DFT-r2SCAN predicts that ZrNb3SiS4 (I4/mcm) (no spin) has a calculated band gap of 0.00 eV.
DFT-HSE06 predicts that TaCa2SbO7 (C2/m, monoclinic) has a calculated band gap of 3.00 eV.
DFT-HSE06 predicts that NaRbGe2O5 (P21, monoclinic) has a calculated band gap of 4.92 eV.
DFT-HSE06 gives InTi2(PO4)3 (R-3c) a calculated band gap of 3.00 eV.
DD-r2SCANH with spin-orbit coupling predicts that Li6LaSb3 (R-3m) has a calculated band gap of 0.62 eV.
DFT-r2SCAN predicts that ThCaBa2H2O4 (P21/c, monoclinic) has a calculated band gap of 3.36 eV.
DFT-r2SCAN predicts that Zr4Ge4Si (Pmmn, orthorhombic) has a calculated band gap of 0.00 eV.
DFT-HSE06 predicts that ordered CaSe0.5S0.5 (P3m1, trigonal) has a calculated band gap of 2.65 eV.
DFT-HSE06 predicts that VCsTeO6 (Ima2, orthorhombic) has a calculated band gap of 3.40 eV.
DFT-r2SCAN predicts that FeSiAsP (Pnma) has a calculated band gap of 0.49 eV.
r2SCAN+U predicts that Tl2Ca11Co3Se16O48 (C2, monoclinic) has a calculated band gap of 1.16 eV.
DD-r2SCANH with spin-orbit coupling gives W10Pb9BaO40 (I-4, tetragonal) a calculated band gap of 5.08 eV.
DD-r2SCANH with spin-orbit coupling predicts that GaAsO4 (P-421m, tetragonal) has a calculated band gap of 3.72 eV.
DFT-r2SCAN gives Al4Co9Fe3 (Pm-3m, cubic) a calculated band gap of 0.00 eV.
DFT-HSE06 predicts that Zn2Sr3As2Se2 (R-3m, rhombohedral) has a calculated band gap of 1.28 eV.
DFT-HSE06 predicts that Cu2Si2O5 (Ccc2, orthorhombic) has a calculated band gap of 3.47 eV.